compound, case, functional, enthalpy of mixing from the two-dimensional end members InSbSe3 and InSbTe3 of the same structure type [meV/atom]
InSbTe2Se, sheet, PET-OMat-S (machine-learned potential), 2.954